Task: estimate the DFT-PBEsol result for N substituting for O in a sheet of CdSn2O2Br2 (25% N).
Answer: work function 5.64 eV

Q: What does DFT-r2SCAN give for zirconium dioxide(110) (space group Pca2<sub>1</sub>) (10.9 Å slab)?
A: The surface energy is 1.63 J/m2.
In the lab, ZrO2 (monoclinic, P21/c) shows a mean surface energy of 2.9 J/m² (surface enthalpy, hydrated surface, averaged over facets, calorimetry on nanoparticles).

Q: What does DFT (LDA) give for the (100) surface of TiPd3 (space group I4/mmm) (3.9 Å film)?
A: The density of states within about 0.2 eV of the Fermi level is 1.141 states/eV per atom.

Q: What does TASK give for GeSi<sub>3</sub>(110) (space group I-42d) (11.6-Å-thick slab passivated with hydrogen)?
A: The theoretical smallest direct gap is 1.496 eV.

Task: estimate the HSE06+D3 result for a 2D form of TlCl<sub>2</sub>Br (space group Cm) (layer number N = 1).
Answer: mean distance to the nearest neighbour 2.635 Å, height between the outermost atoms 3.088 Å, lattice constant a 6.768 Å and lattice constant b 11.63 Å

Task: estimate the DFT-HSE06 result for SrAu<sub>3</sub>Sn<sub>2</sub>(110) (space group C2/m) (9.2 Å slab).
Answer: theoretical band gap 0.00 eV

Q: What does DFT-r2SCAN give for neutral antisite hafnium on the cobalt sublattice in Hf<sub>5</sub>Co<sub>2</sub>Au (space group I4/mcm) (cell size N<sub>atoms</sub> = 32)?
A: The mean outward shift of the defect site's first shell of neighbours is 0.147 Å and the largest shift of a host atom is 0.365 Å.

Task: estimate the DFT-PBEsol result for Y_{U} in URu2Si2 (space group C2/m, no. 12) (1 out of 6).
Answer: lattice constant a 5.803 Å, lattice constant b 9.473 Å, lattice constant c 4.105 Å, mean distance from the doped site to its 18 nearest neighbours 3.191 Å and change in volume per atom 0.266 %

Task: estimate the r2SCAN+rVV10 result for a sheet of TlHCl2 (space group P21/m) (2 layers).
Answer: cleavage energy 0.15 J/m2

Task: estimate the DFT-PBEsol result for La<sub>3</sub>Pd<sub>2</sub>CuAl<sub>3</sub> (space group P-62m) (remark: without LO-TO splitting).
Answer: highest zone-center phonon 283 cm-1

Q: What does HSE06+D3(BJ) give for In<sub>4</sub>Ga<sub>4</sub>S<sub>3</sub>Se<sub>5</sub> (space group P3m1)?
A: The theoretical widest gap near the Fermi level is 1.046 eV and the theoretical gap between filled and empty levels is 1.046 eV.

Task: estimate the DFT (LDA) result for a (001) film of Rh (about 9 Å thick, with Ni for the outermost Rh).
Answer: density of states within about 0.2 eV of the Fermi level 1.724 states/eV per atom, spin polarisation near the Fermi level -15.17 % and largest spin moment on one atom 0.560 μB

Q: What does M06-SX give for a neutral Te vacancy in CdGa2Se2Te2 (space group C2) (35-atom cell) (remark: doubtful: the step to a band edge, which was taken from another method's bands, may not hold here)?
A: The theoretical widest gap near the Fermi level is 2.042 eV and the theoretical gap between filled and empty levels is 2.042 eV.

Task: estimate the DFT (LDA) result for Sc<sub>3</sub>SnO (space group C2/m).
Answer: density of states within about 0.4 eV of the Fermi level 0.876 states/eV per atom

Q: What does DFT-HSE06 give for tantalum on the bismuth site in Y<sub>2</sub>BiO<sub>2</sub> (space group I4/mmm) (substitution level 1/5)?
A: The density of states within about 0.4 eV of the Fermi level is 0.325 states/eV per atom.

Q: What does mTASK give for gallium on the indium site in Sc<sub>3</sub>Ru<sub>2</sub>In<sub>3</sub> (space group P-62m) (substitution level 1/9)?
A: The density of states within about 0.4 eV of the Fermi level is 0.571 states/eV per atom.

Q: What does DFT-r2SCAN give for the neutral copper vacancy (12-fold site) in Cu<sub>2</sub>Si (space group P-62m) (in the silicon-rich limit, using a cell of 27 atoms)?
A: The formation energy is 0.24 eV.

Task: estimate the MS0 result for Cu2HgSiSeSTe2 (space group Cm) (remark: doubtful).
Answer: hole mass (harmonic mean over directions) 0.221 m_e

Task: estimate the DFT-PBEsol result for GeSiN<sub>2</sub>O(010) (space group Cc) (8.5 Å slab).
Answer: ionization potential 6.64 eV

Task: estimate the DFT-PBEsol result for chlorine on the tellurium site in cinnabar cadmium telluride (space group P3<sub>1</sub>21) (substitution level 1/12) (remark: doubtful).
Answer: substitution energy -0.05 eV

Q: What does DFT-PBEsol give for TiIrZnGa(110) (space group F-43m) (8.6 Å slab)?
A: The work function is 4.53 eV.

Task: estimate the SCAN result for LiRhS<sub>2</sub>(10-10) (space group P-3m1) (6.2 Å slab).
Answer: ionization potential 5.87 eV

Q: What does DFT-r2SCAN give for neutral antisite tin on the gallium sublattice in ZnGaSnSb<sub>3</sub> (space group Imm2) (cell size N<sub>atoms</sub> = 30) (remark: doubtful)?
A: The density of states within about 0.4 eV of the Fermi level is 0.155 states/eV per atom.

Task: estimate the DFT-r2SCAN result for nickel on the platinum site in L12 Pt<sub>3</sub>In (substitution level 1/24).
Answer: density of states within about 0.4 eV of the Fermi level 0.704 states/eV per atom

Task: estimate the DFT-PBEsol result for Y<sub>2</sub>ZrP<sub>3</sub> (space group I4/mmm) (remark: doubtful: the average over energy may be far from the value at the Fermi level itself, and can even change the other way).
Answer: density of states within about 0.4 eV of the Fermi level 0.281 states/eV per atom

Task: estimate the DFT-HSE06 result for Ba2TiRuO6 (space group P4/mmm) (remark: doubtful: the run may have ended in a false, metastable or unconverged electronic or spin state).
Answer: density of states within about 0.4 eV of the Fermi level 0.095 states/eV per atom and spin polarisation near the Fermi level -98.10 %

Task: estimate the DFT-r2SCAN result for La<sub>2</sub>Au<sub>4</sub>GaSi<sub>3</sub> (space group P-4m2).
Answer: lattice constant a 4.379 Å and lattice constant c 10.39 Å

Task: estimate the r2SCAN+D3(BJ) result for P substituting for Te (site 2 of 4) in HfTiSe2Te2 (space group P3m1) (1 in 12).
Answer: lattice constant a 3.750 Å, lattice constant c 25.27 Å, mean distance from the doped site to its 3 nearest neighbours 2.428 Å and change in volume per atom -2.144 %

Q: What does PET-MAD-S 1.6 (machine-learned potential) give for SnAg<sub>2</sub>InBi (space group P3m1)?
A: The shear modulus (Hill average) is 11.23 GPa, the Young's modulus (Hill average) is 31.45 GPa, the elastic constant C11 is 67.89 GPa, the elastic constant C12 is 48.97 GPa, the elastic constant C13 is 39.85 GPa and the elastic constant C33 is 83.42 GPa.

Q: What does DFT-PBEsol give for tin on the gallium site (next to 6 Ga, 1 Rh, 4 Ru and 3 Sc) in ScRu<sub>2</sub>RhGa<sub>4</sub> (space group R-3m) (substitution level 1/16)?
A: The density of states within about 0.4 eV of the Fermi level is 0.362 states/eV per atom.

Q: What does DFT-r2SCAN give for Ba<sub>2</sub>Cu<sub>2</sub>CoO<sub>2</sub>S<sub>2</sub> (space group I4/mmm) (remark: doubtful)?
A: The volume is 17.2 Å³/atom.

Task: estimate the DFT-r2SCAN result for gallium on the magnesium site in Ca<sub>3</sub>MgO<sub>4</sub> (space group Cmmm) (substitution level 1/4).
Answer: theoretical widest gap near the Fermi level 2.125 eV and theoretical gap between filled and empty levels 0.755 eV